DFT results

rev-vdW-DF2 predicts that atomic hydrogen adsorbed on the Al-terminated (110) surface of Al3Ta with 8.6 preadsorbed CH3O per nm² (supercell area of 1.4 nm²) (remark: the layer has a lower arrangement that the search missed) has a q_ads (Bader) of -0.61 e, a ΔΦ_ads of -0.03 eV and a highest harmonic vibrational frequency of the adsorbate of 1653 cm^-1.
LAK on r2SCAN geometries predicts that an In atom (bonded to 5 O; 3.49 Å from the defect) at interstitial H (charge -1; as H on metal; nearest metals Zn at 1.7 Å, Zn at 1.7 Å, Ga at 2.9 Å, Zn at 3.1 Å and Ga at 3.4 Å) in a-In–Ga–Zn–O with cation ratio In:Ga:Zn = 1:3:6 (remark: such values missed their lab check, which had only other elements; a learned potential made the glass; usually not the lowest form at this charge) has a C_Q (e²qQ/h) of ¹¹⁵In of -152 MHz.